Ti2NiPt2CuZn2 [P-4m2] | r²SCAN | V/N 13.9 A^3/atom
Ag2ZnIn [P4mm] | r²SCAN | 400–700 nm absorption cross section per volume of a sphere in water in the small-particle limit 10 μm²/μm³ | 700–1350 nm absorption cross section per volume of a sphere in water in the small-particle limit 2.6 μm²/μm³
RbCu2HgCl6 [P-1] | r²SCAN+U+rVV10 | magnitude of the Cu spin magnetic moment with spin-orbit coupling 0.32 Bohr magnetons
IrSn4 [Ccce] | r²SCAN | 400–700 nm absorption cross section per volume of a sphere in water in the small-particle limit 10 μm²/μm³ | 700–1350 nm absorption cross section per volume of a sphere in water in the small-particle limit 4.2 μm²/μm³
HfTi2Pd [P4mm] | r²SCAN (remark: metallic, and in good metals electrons carry most of the heat) | Pugh's ratio B/G 2.34 | speed of sound (longitudinal) 4.85 km s⁻¹ | transverse sound velocity 2.53 km s⁻¹ | mean sound speed 2.83 km s⁻¹ | θ_Debye 325 K | amorphous limit of the lattice thermal conductivity 0.82 W/m·K
Sc2Ru3Ga3 [Pmmm] | r²SCAN | unscreened plasma frequency 3.58 eV | root-mean-square Fermi velocity 4.10 ×10⁵ m/s | ρ·λ 17.6 ×10⁻¹⁶ Ω m² | lowest Drude plasma frequency 3.48 eV | largest intraband plasma frequency 3.70 eV | product of bulk resistivity and mean free path (ρ_0λ) along the optimal axis 15.7 ×10⁻¹⁶ Ω m²
C32H28Cl2CuN4O2 [P-1] | r²SCAN+rVV10 | magnetization 0.017 T
Cr4GeAsN2 [P-6m2] | r²SCAN | elastic modulus c11 276 GPa | elastic modulus c12 104 GPa | elastic modulus c13 95.7 GPa | elastic modulus c33 277 GPa | elastic modulus c44 96.2 GPa
TiNb2Sb [Ama2] | r²SCAN | Sb 5p PDOS per atom integrated over occupied states 3.5 | E_F-referenced center of mass of the occupied Sb 5p partial DOS -4.14 eV
KEuFe4P4 [P4/mmm], 151Eu Mössbauer resonance | r²SCAN | Eu Mössbauer shift δ (w.r.t. EuF3) -9.2 mm/s | nuclear quadrupole coupling constant of europium -4.05 mm/s | V_zz(Eu) -3.22 ×10²¹ V/m² | η of the EFG at Eu 0.12
NASICON-type lithium iron(III) phosphate | r²SCAN+U | V_zz(Li) -0.173 ×10²¹ V/m² | η of the EFG at Li 0.84 | unsigned quadrupole coupling constant (QCC) of Li 0.167 MHz | highest zero-field quadrupole resonance frequency of the Li nuclei 0.093 MHz | V_zz(P) 1.89 ×10²¹ V/m² | η of the EFG at P 0.91
FrAg(NO3)2 [C2/m] | HSE06 | theoretical smallest direct gap 4.55 eV | bandgap calculated with spin–orbit coupling (SOC) 4.51 eV | theoretical direct gap E_g,dir with spin-orbit coupling included 4.51 eV
K2P [R-3m] | r²SCAN+rVV10 | CBM effective mass 0.32 m₀
YbSbO4 [P-1] | r²SCAN | magnitude of the Yb spin magnetic moment with spin-orbit coupling 0.86 Bohr magnetons | spin contribution to the total magnetic moment with SOC 0.92 μB per formula unit
BaIr2Si2 [P21/c] | r²SCAN | closest Ir–Si contact distance 2.32 angstrom | closest Ba–Ir contact distance 3.24 angstrom
ordered ScAuGe0.5Si0.5 [Pm] | r²SCAN | Ge 4p PDOS per atom integrated over occupied states 3.4 | mean energy of the filled germanium 4p states measured from the valence band edge -2.92 eV | Si 3p PDOS per atom integrated over occupied states 3.3 | mean energy of the filled silicon 3p states measured from the valence band edge -3.04 eV